At the PBEsol level, C54-titanium disilicide (uniaxially strained by -1% along [001]) shows a DOS within ~0.2 eV of E_F of 0.356 states/eV per atom, an energy difference ΔE with respect to the unstrained lattice of 1.979 meV atom⁻¹ and a σ (uniaxial, tension positive) of -4.305 GPa.
At the EAM (force field) level, Cu15Al4 in P4/mmm, No. 123 ((001) in-plane biaxial strain of -3%) shows a V/N of 12 Å³/atom.
At the optB88-vdW level, CdGePCl in P3m1, No. 156 shows a DOS within ~0.2 eV of E_F of 0.242 states/eV per atom.
According to PBEsol, VTiC2 in P-6m2, No. 187 (remark: without LO-TO splitting) has a highest-frequency Γ mode without LO–TO splitting of 749 cm-1.